Computed values

trimolybdenum silicide (Mo3Si) [Pm-3n], iron diffusing by the vacancy mechanism, substituting for Mo, as a complex with a vacant Mo site by RPBE on r2SCAN geometries → magnetic moment of Fe at the transition state 1.49 μB
IrAl [Pm-3m], Fe on Ir's site by optB86b-vdW on r2SCAN geometries → Fe site moment, m(Fe) 0 μB
Al1 Sc1 [Pm-3m], iron substituting for aluminum by RPBE on r2SCAN geometries → Fe site moment, m(Fe) 1.82 μB
dititanium nitride (Ti2N) [P4_2/mnm], iron diffusing by the vacancy mechanism, substituting for Ti, as a complex with a vacant Ti site by optB86b-vdW on r2SCAN geometries → Fe magnetic moment in the lowest-energy configuration 1.21 μB